compound  space group  case  functional  remark  result
fluorinated wurtzite ZnO(10-10), with 11.9 F per nm²  -  reaction Zn(OCH3)* + F* + Si(CH3)3(OCH3)(g) → Zn(OCH3)2* + SiF(CH3)3(g) at a top Zn atom (originally bonded to 4 F and 1 O), 1.34 nm² cell  rev-vdW-DF2//r2SCAN+rVV10  not checked against measurements; the surface is metastable, as it has a lower form  reaction energy of the ligand's uptake -0.41 eV
a-SiO$_2$-coated a-InGaZnO$_4$  -  Si atom (bonded to 4 O at 1.60 to 1.63 Å; 5.0 Å into the amorphous SiO2 from the interface) in a stack  r2SCAN ΔSCF on HSE06 geometries  atoms' shifts narrowly missed their lab check; one small model of the interface; the frozen core made Si's shifts 12% too large in test molecules  silicon 2p binding energy minus its average over the interior of the amorphous SiO$_2$ layer -0.03 eV
gas-phase reaction [CdEt2]2 → 2 CdEt2  -  -  ωB97M-V//PBE0-D3(BJ)  not checked against measurements; the dimer is a loose pair  ΔH_298K of dissociation 30.9 kJ mol⁻¹; ΔG$_r$ at 298 K and 1 bar -25 kJ mol⁻¹; ΔG$_r$ at 500 K and 1 bar -66 kJ mol⁻¹; ΔG$_r$ at 700 K and 1 bar -107 kJ mol⁻¹
clean Mo(110) surface  -  trimethylgallium adsorbed, at a gas pressure of 10 Pa, in a 1.12 nm² simulation cell  transition-state theory on r2SCAN+rVV10  a lower, reacted state exists  log10 of the equilibrium fractional coverage by the intact molecule at 250 °C, ignoring reactions 0.0
NiCp(NO) adsorbed on Si-terminated NiSi2(111)  -  -  detailed balance with unit sticking on r2SCAN+rVV10//rev-vdW-DF2  the same calculation in rev-vdW-DF2 missed its lab check on binding energies  log10 of the desorption rate constant in s⁻¹ at 200 °C -1.8; log10 of the desorption rate constant in s⁻¹ at 300 °C 1.5; log10 of the desorption rate constant in s⁻¹ at 400 °C 3.8
4H-SiC  P63mc  interstitial C, net spin 2 μB at charge 0 and 1 μB at charge -1, in a metastable form at charge 0  r²SCAN  such barriers missed their lab check, and real ones can be far lower  ΔE$_b$ for electron capture, q = 0 (classical, from potential energy curves along the configuration coordinate) 0.04 eV; electron capture barrier from Marcus theory (initial charge state 0) 0.04 eV; classical activation energy for hole capture at charge -1, from the CC diagram 1.01 eV; ΔE$_b$ for h⁺ capture (Marcus), initial charge state -1 0.44 eV
pre-reaction complex of the gas-phase silylation CuI + SiH$_4$ → Cu(SiH$_3$) + HI  -  multiplicity = 1  PW6B95-D3(BJ)//ωB97X-D3(BJ)  not checked against measurements  enthalpy at 298 K with respect to the infinitely separated reactants -74.5 kJ mol⁻¹
splitting of adsorbed N$_2$ into 2 adsorbed nitrogen atoms on the silicon-terminated (112) face of tetragonal MoSi$_2$ already carrying 9.7 nitrogen atoms per square nanometer  -  A = 1.24 nm²  optB88-vdW//rev-vdW-DF2  the same calculation in rev-vdW-DF2 missed its lab check on clean surfaces' barriers; the layer has a lower arrangement that the search missed; the surface itself rearranges; may include a further rebuilding of the surface  apparent activation barrier, referenced to the gas-phase reactant 0.60 eV; coverage-induced shift of the transition-state energy from its clean-surface value, both relative to the gas phase -0.29 eV
6-atom Ru cluster on CH$_3$-terminated Si(111), with one CH$_3$ per top-layer Si atom  -  lowest-energy structure found, unreacted with the surface  rev-vdW-DF2  the same calculation in r2SCAN+rVV10 missed its lab check; may include a change of the surface itself; an atom lies within the surface; includes the cost of raising sunken adatoms to the surface  energy gain per atom on clustering of isolated adatoms (positive if clustering is favorable) -1.09 eV; energy to remove one atom from the cluster as an isolated adatom 0.02 eV
monoclinic HfO2  P21/c  vacancy of Hf next to a vacancy of O, charge -1, spin 1/2, on the O site with 3 Hf at a mean 2.08 Å, about C1 symmetry, nucleus: O with 3 Hf at 2.05 to 2.15 Å, 2.59 Å from the atom with the most spin  DD-PBE0 on HSE06 geometries  this charge is never the stable one  ¹⁷O isotropic hyperfine coupling constant -11.4 MHz; anisotropic ¹⁷O hyperfine coupling constant b (A∥ = a + 2b) -7.86 MHz; eQV_zz/h at the ¹⁷O nucleus 1.13 MHz; local spin population from Voronoi analysis 0.043 electrons
third activated complex of the reaction in which an aqueous NH$_2$O⁻ ion breaks the silicon–oxygen bond of the SiO$_2$ model compound Si(OH)F$_2$-OSiH$_3$  -  3 further explicit waters, etchant at 1 mol/L, associative path; at this point: Si-O breaks  ωB97M-V/SMD//B3LYP-D4  -  Si-O WBO (bond to leaving group) 0.09; IAO atomic charge at the Si centre 1.92 e; intrinsic atomic orbital (IAO) charge of the departing oxygen -1.04 e
F at an interstitial site in amorphous In-Ga oxide (In:Ga = 1:1 at. ratio)  -  mean over sites, Fermi level at the conduction band minimum, against ½F$_2$  HSE06 (relaxed in HSE06)  a learned potential made the glass; not checked against measurements  E$_f$ (q = -1) -3.02 eV
clean Ru(0001) surface  -  reaction Ru(dmbd)(CO)3 → Ru(dmbd)(CO)2* + CO* (Ru(dmbd)(CO)3 = tricarbonyl(2,3-dimethylbutadiene)ruthenium) at a full inhibitor layer of butylphosphonic acid (bound by BuPO3H2 → PC4H10O3* + ½ H2; 5.7 per nm²), supercell area of 1.57 nm²  rev-vdW-DF2//r2SCAN+rVV10  not checked against measurements; a surface atom is drawn up, over an unknown barrier; includes a rearrangement of the surface; other bonds change too; the reference layer relaxed to a lower form; the top may be a constrained point on the way into the layer  apparent barrier (transition state vs. separated reactants) 5.52 eV
first transition state in the aqueous cleavage of the Si-O bond of Si(OH)3-OB(OH)3⁻ (a cluster model of borosilicate glass) by F⁻  -  3 further explicit waters, etchant at 1 mol/L, associative path; at this point: Si-F forms  ωB97M-V/SMD//B3LYP-D4  continuum solvation is poor at so high a charge  Si-O WBO (bond to leaving group) 0.76; IAO atomic charge at the Si centre 1.89 e; intrinsic atomic orbital (IAO) charge of the departing oxygen -0.92 e; Si-F Wiberg bond order (forming bond) 0.26
hydroxylated anatase TiO$_2$(001), OH_t density = 4.7 nm⁻² (t = terminal)  -  reaction O-Ti(OiPr)3* + O3 → O-Ti(OiPr)2(OCMe2-OOOH)* (oxidant's insertion; following O-H* + Ti(OiPr)4 → O-Ti(OiPr)3* + iPrOH; the grafted Ti is bonded to one O and one OH of the surface), surface supercell of 1.28 nm²  transition-state theory on rev-vdW-DF2//r2SCAN+rVV10  not checked against measurements; one determinant describes ozone poorly  common logarithm of the barrier-crossing frequency per free site, in s⁻¹, from the gas at 1 Torr and 200 °C 4.8; common logarithm of the barrier-crossing frequency per free site, in s⁻¹, from the gas at 1 Torr and 300 °C 4.4; common logarithm of the barrier-crossing frequency per free site, in s⁻¹, from the gas at 1 Torr and 400 °C 4.1
layered hexagonal Al$_{0.75}$Sc$_{0.25}$N doped with 4.17 cat% La, held flat  -  zero pressure, one Al$_{34}$Sc$_{12}$La$_2$N$_{48}$ SQS  r2SCAN+rVV10  -  effective coordination number of Al 4.4; mean bond length at Al sites 1.967 angstrom; effective coordination number of Sc 4.8; mean bond length at Sc sites 2.115 angstrom; effective coordination number of La 4.9; mean bond length at La sites 2.319 angstrom
a-SiO$_2$ terminated by OH at an areal density of 4.1 nm⁻²  -  band of the antisymmetric Si-O stretch of O bonded to two Si (mixed with the antisymmetric N-C stretch of CH3 bonded to N; rock of CH3 bonded to N; one mode per cell) at the reacting site after the step O-H* + SiMe2(NMe2)2 → O-SiMe(NMe2)2* + CH4, simulation cell of 1.5 nm²  rev-vdW-DF2  one small patch, and a learned potential made the glass; the product may have lower forms  average interatomic distance in the bonds that stretch 1.627 angstrom
a single Mo adatom at an A step (with a square microfacet) of Rh(111)  -  -  r2SCAN+rVV10  the adatom is metastable, as it's lower once it enters or rearranges the surface; the slab's magnetism may be an artefact  relative energy of the lower-edge step site (terrace = 0) -1.190 eV
wurtzite AlN  -  N-site Ge, M$_{tot}$ = 2 μ_B at q = +3, M$_{tot}$ = 3 μ_B at q = +2  r²SCAN  one charge is never the lowest (negative U); a lower electronic state was found; such barriers missed their lab check, and real ones can be far lower  ΔE$_b$ for electron capture, q = +3 (classical, from potential energy curves along the configuration coordinate) 2.26 eV; classical activation energy for hole capture at charge +2, from the CC diagram 0.19 eV
a-HfO$_2$-coated a-Al$_2$O$_3$  -  O atom (bonded to 1 Al at 1.76 Å and 3 Hf at 1.98 to 2.77 Å; 2.2 Å from the defect's centre; 0.3 Å into the amorphous HfO2 from the interface) at an O vacancy (charge 0; 0.5 Å into the amorphous Al2O3 from the interface) in a stack  HSE06  one small model of the interface  ground-state IAO charge of O -0.81 e
gas-phase reaction SnH2I2 → SnHI2 + H  -  -  ωB97M-V//PBE0-D3(BJ)  -  bond-breaking enthalpy at 298 K 288.0 kJ mol⁻¹; ΔG$_r$ at 298 K and 1 bar 251 kJ mol⁻¹; ΔG$_r$ at 500 K and 1 bar 226 kJ mol⁻¹; ΔG$_r$ at 700 K and 1 bar 200 kJ mol⁻¹
H diffusion from a deeper to a shallower site at Al/Ni-terminated NiAl(110)  -  1.4 H atoms/nm², from the most stable subsurface site within 2.15 Å of the surface to the most stable surface site, tunneling neglected  RPBE + harmonic transition-state theory on rescaled rev-vdW-DF2 geometries and vibrations  not checked against measurements  log₁₀[k(200 °C)/s⁻¹] 9.6; log₁₀[k(300 °C)/s⁻¹] 10.2; log₁₀[k(400 °C)/s⁻¹] 10.6
cleavage of iodine from surface-bound SiI$_3$CH$_3$, with SiI$_2$CH$_3$ and I both staying adsorbed, on NbSi$_2$(10$\bar{1}$2) terminated by silicon  -  -  RPBE//rev-vdW-DF2  not checked against measurements; an adsorbed state has a lower form, perhaps behind a barrier  ΔE$_{rxn}$ (species adsorbed separately) -1.14 eV
C  Fd-3m  Mg on C's site next to N on C's site, charge +1, C3v symmetry  r²SCAN  -  ⟨d(N–C)⟩ over 3 C neighbors of the defect N 1.488 angstrom; net integrated spin magnetization 2 μ_B